Calculated properties

| formula | symmetry | case | method | remark | result |
|---|---|---|---|---|---|
| a-InZnO (In:Zn = 1:5) | - | O atom (neighbours Zn at 1.91 Å (which has 4 O), Zn at 1.96 Å (4 O), Zn at 2.02 Å (4 O), Zn at 2.02 Å (3 O); 2.6 Å from the defect) at an O vacancy holding one H (charge -1; as H on metal; the missing O was bonded to 4 Zn; nearest metals Zn at 1.7 Å, Zn at 1.8 Å, Zn at 1.9 Å, Zn at 2.1 Å and Zn at 3.2 Å) | r2SCAN ΔSCF | not checked against measurements; a learned potential made the glass; it may ionize in a larger cell; metals trap two of the electrons, and in HSE06 such forms are almost never as stable as charge +1; without the cell's charged background, about 0.2 eV higher per unit of positive charge | O 1s core-level shift (CLS) from the mean O binding energy in the pristine film -0.12 eV |
| amorphous In-Ga-Zn oxide (In:Ga:Zn = 3:1:1) | - | O atom (neighbours Ga at 1.92 Å (which has 5 O), In at 2.10 Å (5 O), In at 2.15 Å (6 O); 2.5 Å from the defect) at an O vacancy holding one H (charge -1; as H on metal; the missing O was bonded to 2 In and 1 Ga; nearest metals In at 2.0 Å, Ga at 2.2 Å, In at 2.3 Å, In at 3.4 Å and Ga at 3.6 Å) | LAK ΔSCF on r2SCAN geometries | not checked against measurements; a learned potential made the glass; metals trap two of the electrons, and in HSE06 such forms are almost never as stable as charge +1; without the cell's charged background, about 0.2 eV higher per unit of positive charge | O 1s core-level shift (CLS) from the mean O binding energy in the pristine film 0.38 eV |
| Al2O3 on Si(001) | - | O atom (bonded to 2 Si at 1.65 Å with an angle of 149°; 3.5 Å from the defect's centre; 0.2 Å into the Si from the interface) at an O vacancy (charge 0; 2.8 Å into the amorphous Al2O3 from the interface) in a stack | PBEsol ΔSCF on HSE06 geometries | atoms' shifts narrowly missed their lab check; one small model of the interface; includes this model's interface dipole | oxygen 1s binding energy minus its average over the interior of the amorphous Al2O3 lacking the defect -0.40 eV; initial-state component of the O 1s binding-energy shift, referenced to the average peak position inside the pristine a-Al2O3 0.47 eV; core-hole screening part of the oxygen 1s XPS peak shift from the mean position inside the defect-free amorphous Al2O3 layer -0.87 eV |
| monoclinic ZrO2 | P21/c | C_O-Y_Zr complex, charge +3, on the O site with 3 Zr at 2.05 to 2.16 Å, atom: O with 1 C at 1.30 Å, 2 Zr at 2.27 to 2.57 Å and 1 Y at 2.29 Å, 1.3 Å from the defect | PBEsol ΔSCF on r2SCAN geometries | such values missed their lab check | ΔE_B(O 1s) relative to the same site in the perfect lattice 3.49 eV; O 1s core-level shift with respect to the site-averaged pristine bulk value 3.27 eV |
| amorphous indium gallium zinc oxide with an atomic ratio of In:Ga:Zn = 2:3:1 | - | O atom (of a hydroxyl; neighbours Ga at 1.83 Å (which has 4 O), In at 2.15 Å (6 O); H at 1.043 Å; 1.04 Å from the defect) at interstitial H (charge -1; as a hydroxyl; nearest metals Ga at 2.4 Å, Ga at 2.5 Å, In at 2.6 Å, Ga at 2.8 Å and In at 3.2 Å) | r2SCAN ΔSCF | a learned potential made the glass; the structure isn't a minimum in HSE06; metals trap two of the electrons, and in HSE06 such forms are almost never as stable as charge +1; without the cell's charged background, about 0.2 eV higher per unit of positive charge | O 1s core-level shift (CLS) from the mean O binding energy in the pristine film 0.71 eV |
| bare hexagonal La2O3(0001) | - | O atom (bonded to Ru, and to La of the surface; one of 3 alike) of intact adsorbed RuO4, coverage 0.83 per nm² | r2SCAN ΔSCF on r2SCAN+rVV10 geometries | not checked against measurements; a little less sure, as it converged slowly | ΔBE(O 1s) vs. O bonded to Ru in RuO4(g) -4.27 eV; final-state contribution to the O 1s core-level shift relative to O bonded to Ru in gas-phase RuO4 -2.85 eV |
| a-GaZnO (Ga:Zn = 5:1) | - | O atom (neighbours Ga at 1.83 Å (which has 4 O), Ga at 1.87 Å (5 O), Ga at 1.88 Å (4 O)), defect-free, quenched sample 4 | r2SCAN ΔSCF | not checked against measurements; a learned potential made the glass | O 1s core-level shift (CLS) from the mean O binding energy in the pristine film 0.42 eV |
| a-GaZnO (Ga:Zn = 1:1) | - | O atom (neighbours Ga at 1.83 Å (which has 4 O), Ga at 1.83 Å (4 O), Zn at 1.95 Å (4 O)), defect-free, quenched sample 5 | LAK ΔSCF on r2SCAN geometries | not checked against measurements; a learned potential made the glass | O 1s core-level shift (CLS) from the mean O binding energy in the pristine film 0.25 eV |
| amorphous ZrO2 film on amorphous Al2O3 | - | O atom (bonded to 3 Zr at 2.12 to 2.26 Å; 4.5 Å from the defect's centre; 3.6 Å into the amorphous ZrO2 from the other interface) at an O vacancy (charge +2; 4.1 Å into the amorphous ZrO2 from the interface) in a stack | HSE06 ΔSCF | atoms' shifts narrowly missed their lab check; one small model of the interface; includes a wider rearrangement of the stack | XPS binding-energy shift of O 1s from the same atom's defect-free value 0.36 eV |
| β-Ga2O3 | C2/m | Li_Ga-V_O complex, charge -2, on the O site with 3 Ga at 1.84 to 1.94 Å and the Ga site with 6 O at 1.94 to 2.07 Å, atom: O with 2 Ga at 1.79 to 1.87 Å and 1 Li at 1.96 Å, 2.0 Å from the defect | PBEsol ΔSCF on r2SCAN geometries | such values missed their lab check | ΔE_B(O 1s) relative to the same site in the perfect lattice -1.48 eV; O 1s core-level shift with respect to the site-averaged pristine bulk value -1.70 eV |
| N-incorporated SiO2 on the polar surfaces of 4H-SiC | - | O atom (bonded to 2 Si at 1.59 to 1.61 Å with an angle of 138°; 4.2 Å from the defect's centre; 3.0 Å into the amorphous SiO2 from the interface at the Si face (0001) of 4H-SiC) at interstitial H (charge +1; 1.4 Å into the amorphous SiO2 from the interface at the Si face (0001) of 4H-SiC) in a stack | r2SCAN ΔSCF on HSE06 geometries | atoms' shifts narrowly missed their lab check; one small model of the interface | XPS binding-energy shift of O 1s from the same atom's defect-free value 0.40 eV |
| amorphous indium gallium zinc oxide with an atomic ratio of In:Ga:Zn = 10:1:1 | - | O atom (of a hydroxyl; neighbours Zn at 2.02 Å (which has 4 O), In at 2.31 Å (6 O), In at 2.33 Å (6 O); H at 0.968 Å; 0.97 Å from the defect) at an O vacancy holding two H (charge +2; as one H on metal and a hydroxyl; the missing O was bonded to 2 Ga and 1 Zn; nearest metals Ga at 1.8 Å, Zn at 1.9 Å, Ga at 2.8 Å, Ga at 3.2 Å and In at 3.5 Å) | LAK ΔSCF on r2SCAN geometries | a learned potential made the glass; without the cell's charged background, about 0.2 eV higher per unit of positive charge | O 1s core-level shift (CLS) from the mean O binding energy in the pristine film 1.97 eV |
| amorphous indium gallium zinc oxide with an atomic ratio of In:Ga:Zn = 4:1:1 | - | O atom (neighbours In at 2.03 Å (which has 5 O), In at 2.12 Å (5 O), In at 2.16 Å (5 O); 2.71 Å from the defect) at an O vacancy holding one H (charge +1; as H on metal; the missing O was bonded to 3 In; nearest metals In at 2.1 Å, In at 2.3 Å, In at 2.5 Å, In at 3.1 Å and In at 3.2 Å) | LAK ΔSCF on r2SCAN geometries | not checked against measurements; a learned potential made the glass; without the cell's charged background, about 0.2 eV higher per unit of positive charge | O 1s core-level shift (CLS) from the mean O binding energy in the pristine film -0.46 eV |
| NH2/NH-terminated β-Si3N4(0001) with 6.0 NH2 nm⁻² and 6.0 NH nm⁻² | - | O atom (in a molecule with no bond to the surface; bonded to C; one of 6 alike) of intact adsorbed dicobalt hexacarbonyl tert-butylacetylene, coverage 0.67 per nm² | r2SCAN ΔSCF on r2SCAN+rVV10 geometries | not checked against measurements; less sure, as electrons probably drifted into a level that the hole pulls down | core-level O 1s binding-energy shift (relative to O bonded to C in gaseous CCTBA) -1.01 eV; final-state (screening) part of the O 1s shift (relative to O bonded to C in gaseous CCTBA) -0.79 eV |
| amorphous In-Zn oxide (In:Zn = 2:1) | - | O atom (neighbours In at 2.04 Å (which has 4 O), In at 2.11 Å (5 O), In at 2.30 Å (5 O), In at 2.35 Å (6 O); 2.62 Å from the defect) at an O vacancy holding one H (charge +1; as H on metal; the missing O was bonded to 3 In and 1 Zn; nearest metals In at 1.9 Å, In at 2.3 Å, In at 2.3 Å, Zn at 2.7 Å and In at 3.3 Å) | LAK ΔSCF on r2SCAN geometries | not checked against measurements; a learned potential made the glass; without the cell's charged background, about 0.2 eV higher per unit of positive charge | O 1s core-level shift (CLS) from the mean O binding energy in the pristine film 0.13 eV |
| HfO2/SiO2 on Si0.75Ge0.25(001) pseudomorphically strained to Si | - | O atom (bonded to 2 Si at 1.66 to 1.67 Å with an angle of 166°; 3.3 Å from the defect's centre; 2.8 Å into the amorphous SiO2 from the Si0.75Ge0.25/SiO2 interface at the channel's lower face) at a Si dangling bond (backed by two Ge and one Si) with Sb in place of the Si (charge 0; 0.2 Å into the Si0.75Ge0.25 from the Si0.75Ge0.25/SiO2 interface at the channel's lower face) in a stack | PBEsol ΔSCF on HSE06 geometries | atoms' shifts narrowly missed their lab check; one small model of the interface; the alloy is an ordered stand-in | XPS binding-energy shift of O 1s from the same atom's defect-free value -0.14 eV; initial-state contribution to the O 1s core-level shift relative to the same atom without the defect -0.01 eV; core-hole screening contribution to the O 1s shift with respect to the same atom in the absence of the defect -0.13 eV |
| monoclinic HfO2(001)/amorphous SiO2 stack | - | O atom (bonded to 2 Si at 1.64 Å with an angle of 136°; 4.6 Å from the defect's centre; 4.1 Å into the amorphous SiO2 from the other interface) at an O vacancy (charge 0; 6.2 Å into the amorphous SiO2 from the interface) in a stack | r2SCAN ΔSCF on HSE06 geometries | atoms' shifts narrowly missed their lab check; one small model of the interface | XPS binding-energy shift of O 1s from the same atom's defect-free value -0.07 eV |
| α-cristobalite SiO2(101) surface with 4.9 single silanol groups per nm² | - | O atom (in C9H17N2O3Zr; bonded to H and O; donating an H bond to O) of the adsorbed product of the step O-Zr(C5H5)(NMe2)2* + O3 → O-Zr(C5H5)(NMe2)(NMeCH2-OOOH)* (earlier: ZrCp(NMe2)3 binds at O-H and loses NMe2 as HNMe2), coverage 0.61 per nm² | PBEsol ΔSCF on r2SCAN+rVV10 geometries | not checked against measurements; the product may have lower forms; less sure, as electrons probably drifted into a level that the hole pulls down | O 1s binding energy minus that of O bonded to O in gaseous O3 -2.78 eV |
| amorphous In-Ga-Zn oxide (In:Ga:Zn = 1:3:6) | - | O atom (neighbours Ga at 1.93 Å (which has 4 O), Zn at 1.97 Å (4 O), Zn at 1.99 Å (3 O), In at 2.16 Å (5 O); 2.54 Å from the defect) at an O vacancy (charge +2; the missing O was bonded to 1 Ga and 3 Zn; nearest metals Zn at 2.0 Å, Zn at 2.5 Å, Zn at 2.8 Å, Zn at 2.8 Å and Ga at 3.0 Å) | LAK ΔSCF on r2SCAN geometries | not checked against measurements; a learned potential made the glass; includes a lasting rearrangement of the glass; without the cell's charged background, about 0.2 eV higher per unit of positive charge | O 1s core-level shift (CLS) from the mean O binding energy in the pristine film 1.18 eV |
| cubic Sc2O3 | Ia-3 | V_Sc-H_i complex, charge 0, on the Sc site with 6 O at 2.08 to 2.16 Å, atom: O with 1 O at 1.51 Å and 3 Sc at 2.17 to 2.31 Å, 4.3 Å from the defect | PBEsol ΔSCF on r2SCAN geometries | such values missed their lab check; less sure, as charge may have moved towards the hole | O 1s BE shift vs. pristine crystal 2.58 eV |
| hydroxylated (001) surface of anatase TiO2 with 4.7 terminal OH groups per nm² | - | O atom (in ClMoO2; bonded to Mo, and to Ti of the surface) of the adsorbed product of the step O-H* + MoO2Cl2 → O-MoO2Cl* + HCl, coverage 0.78 per nm² | HSE06 ΔSCF on r2SCAN+rVV10 geometries | not checked against measurements; the real surface's full reconstruction is left out; the product may have lower forms | ΔBE(O 1s) vs. O bonded to Mo in MoO2Cl2(g) -1.90 eV |
| (001)Si/SiO2 structure | - | O atom (bonded to 2 Si at 1.64 to 1.65 Å with an angle of 136°; 3.5 Å from the defect's centre; 0.2 Å into the amorphous SiO2 from the interface) at a Si dangling bond (backed by three Si, a centre of the Pb family) (charge -1; 0.8 Å into the Si from the interface) in a stack | PBEsol ΔSCF on HSE06 geometries | atoms' shifts narrowly missed their lab check; one small model of the interface | oxygen 1s binding energy minus its average over the interior of the amorphous SiO2 lacking the defect -1.61 eV; initial-state component of the O 1s binding-energy shift, referenced to the average peak position inside the pristine a-SiO2 -0.34 eV; core-hole screening part of the oxygen 1s XPS peak shift from the mean position inside the defect-free amorphous SiO2 layer -1.27 eV |
| a-InGaO (In:Ga = 1:1) | - | O atom (of those within 4 Å) whose 1s level changes most at interstitial H (charge -1) | LAK ΔSCF on r2SCAN geometries | not checked against measurements; a learned potential made the glass; without the cell's charged background, about 0.2 eV higher per unit of positive charge; some sites include a lasting rearrangement of the glass; most sites probably have a lower form | mean O 1s binding-energy shift of the 5 sites coordinated by 3 In and 1 Ga, referenced to the mean for O in the defect-free film -0.40 eV; mean O 1s binding-energy shift of the 11 sites coordinated by 1 In and 2 Ga, referenced to the mean for O in the defect-free film -0.22 eV |
| monoclinic HfO2 | - | Al_Hf-W_Hf complex, charge +1, atom: O with 1 W at 1.90 Å, 2 Hf at 2.14 to 2.20 Å and 1 O at 2.42 Å, 1.9 Å from the defect | r2SCAN ΔSCF | such values missed their lab check | ΔE_B(O 1s) relative to the same site in the perfect lattice 0.36 eV; O 1s core-level shift with respect to the site-averaged pristine bulk value 0.60 eV; initial-state contribution to the O 1s core-level shift relative to the same site in the perfect crystal 0.67 eV; final-state contribution to the O 1s core-level shift relative to the same site in the perfect crystal -0.31 eV |